Computed values

crystal, symmetry, system, theory, remark, result
cubic gallium arsenide, #216, "intrinsic-type stacking fault on the (111) plane, with 10×10²⁰ free holes per cm³", DFT-r2SCAN, -, expansion normal to the fault plane 0.039 Å
α-alumina, -, "C atom occupying an O lattice site, in its lowest form at each charge", DFT-r2SCAN, the supercell may bias an open shell's anisotropy; not checked against measurements, "lowest eigenvalue of the elastic dipole tensor in charge state 0 (positive for lattice expansion) 4.2 eV; second-largest principal component of the elastic dipole tensor for charge state 0 (positive if the defect expands the lattice) 4.7 eV; P1 in the 0 charge state (elastic dipole principal values ordered P1 ≥ P2 ≥ P3, positive for dilatation of the crystal) 16.6 eV"
cassiterite (tin dioxide), -, "Mg atom occupying a Sn lattice site, charge +1, spin 3/2, about Cs symmetry, nucleus: Sn with 6 O at 2.02 to 2.08 Å, 3.61 Å from the atom with the most spin, mean of 2 alike", DFT-HSE06, "a lower, rearranged state exists; the ground state is unsure; the isotropic part lacks core polarization", A(¹¹⁹Sn) principal value (smallest in magnitude) 6.45 MHz; principal ¹¹⁹Sn hyperfine coupling constant of intermediate magnitude 7.65 MHz; tin-119 hyperfine tensor eigenvalue with the largest absolute value 7.88 MHz
hexagonal ruthenium, #194, "substitutional Sc solute on the Ru site at the core of a basal-slip ⟨a⟩ edge dislocation, Burgers vector 1/3⟨11-20⟩, line along ⟨1-100⟩, glide plane (0001), one defect per 9.3 Å of line", DFT-PBEsol, -, nearest-neighbor distance of Sc at the dislocation core 2.56 Å; Löwdin charge on Sc at the dislocation core 0.33 e; distance from the dislocation core center to the most stable site 1.8 Å; excess Voronoi cell volume at its preferred segregation site in the solute-free core 8.9 %
gaseous indium tribromide (InBr3), -, "Br atom (bonded to In; one of 3 alike), isolated molecule", r2SCAN+rVV10, -, bond distance R(Br–In) 2.44 Å
amorphous SiO2 of low density, -, "one Ne atom, at one cell's lowest site, centred 3.05 Å from the nearest atom of the undisturbed glass, closest contact Ne to O 3.06 Å", PBE0-D3(BJ) on r2SCAN+rVV10 geometries, not checked against measurements; the glass is a bond-switching model, energy of solution from the gas phase (negative if energetically favourable) -0.08 eV
Si–Si cleavage through HF-assisted water attack on Si(SiH3)F2-SiH3 (a molecular model of silicon) in aqueous solution, -, "3 further explicit waters, etchant at 1 mol/L, associative path", ωB97M-V/SMD//B3LYP-D4, this method missed its lab check, Gibbs energy ΔG of the post-reactive complex relative to the reactants at infinite separation (25 °C) -95.4 kJ mol⁻¹
"InP (110) surface, bare before adsorption, with 16.3 × 10¹⁴ Cl atoms/cm² adsorbed", -, "reaction 1/2 Cl2(g) → Cl(surface), 1.47 nm² cell", rev-vdW-DF2//r2SCAN+rVV10, "r2SCAN+rVV10 missed its lab check on metals; a rebuilt layer, which a real surface needn't reach", "coverage-averaged reaction energy, 0 → this coverage -1.46 eV; mean ΔE_rxn from 12.2 nm⁻² up to this coverage -1.09 eV"
gas-phase reaction SiH2(NEt2)2 → SiH3(NEt2) + EtN=CHMe, -, -, r2SCAN-D4//PBE0-D3(BJ), not checked against measurements, ΔH(298 K) of reaction 139.9 kJ mol⁻¹
5-layer stack of WS2 in AbA BcB CbC BcB CaC stacking, -, "sites lettered from the bottom, anions in capitals", r2SCAN+rVV10, not checked against measurements, conduction band edge at a fraction 0.53 of the path from Γ to K with respect to the vacuum level above the slab -4.145 eV; contribution of layer 1 from the bottom to the conduction band minimum 11 %; contribution of layer 2 from the bottom to the conduction band minimum 26 %; contribution of layer 3 from the bottom to the conduction band minimum 36 %; contribution of layer 4 from the bottom to the conduction band minimum 23 %; contribution of layer 5 from the bottom to the conduction band minimum 5 %
the gas-phase dissociative electron attachment e⁻ + B(SMe)3 → B(SMe)2 + SMe⁻, -, -, CCSD(T)//ωB97X-D3(BJ), not checked against measurements, thermodynamic threshold energy at 0 K 2.43 eV
hexagonal boron nitride, -, Si atom occupying a N lattice site, G0W0 from r2SCAN + r2SCAN+rVV10 relaxation energies, an unsure finite-size correction; may be too deep; the host's gap may be too narrow; not converged with the cell's size; not checked against measurements, transition level ε(3+/+) measured from the VBM 0.62 eV
TiSi2, Fddd, "dissolved Zn, rich limits set by the pure elements or spontaneous vacancies, ignoring other compounds", optB86b-vdW on r2SCAN geometries, the same calculation in r2SCAN missed its lab check, "equilibrium activation energy Q for diffusion via Si vacancies in the Ti-rich limit, measured from its lowest-energy site 2.34 eV; Si-rich equilibrium activation enthalpy of diffusion via V_Si, with its most stable site as the zero of energy 3.17 eV"
amorphous Ga-Zn-O with Ga:Zn = 2:1, -, "Ga atom (neighbours O at 1.79, 1.85, 1.88 and 1.90 Å; nearest metal Zn at 3.05 Å; 7.38 Å from the defect) at an O vacancy holding one H (charge 0; as H on metal; the missing O was bonded to 2 Ga and 2 Zn; nearest metals Zn at 1.7 Å, Ga at 2.1 Å, Zn at 2.4 Å, Ga at 2.5 Å and Ga at 3.5 Å)", HSE06 on r2SCAN geometries, a learned potential made the glass; this form is never the stable one in HSE06, site-projected s spin magnetisation (PAW sphere) 0.005 electrons; p-orbital spin population in the atom's PAW sphere 0.004 electrons; local d spin magnetization in the PAW sphere 0.002 electrons
reaction Ru(tmm)(CO)3(g) + 4 SiH2I2(g) → RuSi(s) + SiI4(g) + 2 C2H4(g) + 2 SiI2(g) + 3 CO(g) + 3 H2(g), -, tmm: trimethylenemethane, ωB97M-V with measured sublimation enthalpies and rev-vdW-DF2's formation energy of the solid, this method missed its lab check, ΔrH(298 K) 2.72 eV
gaseous PdOBr, -, name: bromooxopalladium, ωB97M-V//ωB97X-D3(BJ), not checked against measurements; a ground state's spin is unsure; spin-contaminated, first adiabatic ionization energy 9.87 eV
aqueous species Ce(C2H4NO2)2(H2O)5⁺, -, "tricapped trigonal prismatic, doublet, ligand bound by 2 amine N and 2 carboxyl O; ligand, in any protonation state: glycinate", B3LYP-D4/C-PCM with no outer waters, -, internuclear distance between the most positively charged H and the O bonded to it 0.969 Å; zero-point vibrational energy (ZPVE) 674.4 kJ mol⁻¹; coordination number of Ce 9
bare amorphous HfO2 surface, -, "reaction Hf* + TaCl5(g) → [1 Ta in Hf's place, with 1 Cl adsorbed]* + HfCl4(g) at a top Hf atom (originally bonded to 5 O), 1.19 nm² cell", RPBE//r2SCAN+rVV10, not checked against measurements; one patch of a glass that a learned potential made, energy of reaction for the conversion -0.96 eV
MoRhP, Pnma, "r2SCAN structure, axes b < a < c", DFT-HSE06, -, "product of bulk resistivity and electron mean free path for current along a, with constant mean free path 44.6 ×10⁻¹⁶ Ω m²; ρλ along the b axis at constant λ 27.8 ×10⁻¹⁶ Ω m²; ρ₀λ product along c (constant mean free path approximation) 76.7 ×10⁻¹⁶ Ω m²; product of bulk resistivity and electron mean free path ρ0λ (constant λ, conductivity averaged over directions) 42.0 ×10⁻¹⁶ Ω m²"
low-density amorphous structure of InGaZnO4 at 4.75 grams per cubic centimetre, -, "O atom (neighbours Zn at 2.05 Å (which has 4 O), Zn at 2.05 Å (4 O), In at 2.10 Å (5 O), In at 2.21 Å (5 O)), defect-free, quenched sample 4, 1 eV broadening, energy scale calibrated to ZnO's measured peak", r2SCAN with a full core hole, not checked against measurements; a learned potential made the glass, "O K-edge absorption intensity at the top of peak 1 of 4 (as a cross section) 0.91 Mb; σ_peak (O K-edge, 2nd of 4 peaks) 0.98 Mb; absolute height of the 3rd of 4 oxygen K-edge absorption peaks 0.83 Mb; oxygen K-edge X-ray absorption cross section at peak 4 of 4 0.41 Mb"
gaseous c-C3H6, -, name: cyclopropane, ωB97X-D3(BJ), -, ZPVE 2.234 eV
bond scission in a free Mo(C6H6) molecule yielding Mo and C6H6, -, -, r2SCAN-D4//ωB97X-D3(BJ), not checked against measurements, BDE(0 K) 0.69 eV
the reaction Rh(acac)3* + H* → Rh(acac)2* + Hacac* on Rh(211), -, "Hacac: acetylacetone (enol), acac: acetylacetonate", r2SCAN+rVV10//rev-vdW-DF2, "the same calculation in rev-vdW-DF2 missed its lab check; the energy of spin polarization is rev-vdW-DF2's; the saddle is only one stage's, and another may be higher; DFT didn't follow the whole path; the slab's lower magnetic state isn't used", activation energy relative to the separately adsorbed reactants 1.63 eV
"Cr(CO)6 adsorbed on the clean, buckled-dimer Si(100)-p(2×2) surface", -, "coverage 0.85 per nm², intact", r2SCAN+rVV10, -, "net Bader charge of the adsorbate -1.58 e; adsorption-induced change in vacuum level, ΔE_vac -0.07 eV"